Computed values

Q: What does r²SCAN give for Ag₆AuSn [Pmm2, #25]?
A: The electrons per atom (filled shells, Sn 5p) is 3.3 and the band centre from the Fermi level (filled shells, Sn 5p) is -3.43 eV.

Task: estimate the r²SCAN result for ScZr₃In [Cmcm, #63].
Answer: nearest neighbours (Zr–In) 3.10 Å, nearest neighbours (Sc–Sc) 3.12 Å and nearest neighbours (Zr–Zr) 3.12 Å